Formula & Symmetry & System & Method & Remark & DOS within ~0.4 eV of E$_F$ [states/eV per atom] \\
\hline
NbRu$_3$ & I4/mmm & Co at the Ru position (site 2 of 2), substitution level 1/24 & PBEsol & - & 1.056 \\
Ti2PdGe2 & P4/mbm & - & LDA & - & 0.685 \\
Ti4Ni3 & R-3 & W substituting for Ti (site 1 of 3), 1 in 16 & rVV10 & - & 1.283 \\
Ta$_4$C$_2$Se$_3$S & Pm & - & LDA & - & 0.224 \\
Zr$_4$ZnGa & P4/mcc & neutral Zn antisite on the Zr site, supercell size: 24 atoms & HSE06 & doubtful: the average over energy may be far from the value at the Fermi level itself, and can even change the other way & 0.788 \\
Y$_4$Ag$_3$Ga & R-3m & neutral Ag vacancy defect (site 1 of 2), supercell size: 32 atoms & r2SCAN & - & 0.753 \\
Ti$_3$Ni & Pm-3n & Mo at the Ti position, substitution level 1/24 & HISS & - & 0.714 \\
Hf4CuZn3 & P4/mmm & neutral Hf vacancy (14-fold site), 32-atom cell & PBEsol & - & 0.764 \\
CaInN & P4/nmm & - & r2SCAN & - & 0.141 \\
TiPt3Si6 & P3m1 & neutral Pt interstitial, 30-atom cell & PBEsol & - & 0.352 \\
Sr$_2$CaPd$_4$In$_3$ & C222 & - & HISS & - & 0.426 \\
Sc$_6$CrTe$_2$ & P-62m & I at the Te position, substitution level 1/6 & r2SCAN & - & 0.741 \\